When a neutral Ca atom interacting with a neutral Kr atom in vacuum (energy: CM frame, scattering: classical, potential: repulsive part, state: lowest found) is calculated with scalar-relativistic r2SCAN (remark: not checked against measurements), the momentum-transfer cross section (at 100 eV) is 4.47 Å², the momentum-transfer cross section (at 300 eV) is 2.54 Å², the momentum-transfer cross section (at 1000 eV) is 1.21 Å² and the momentum-transfer cross section (at 3000 eV) is 0.587 Å².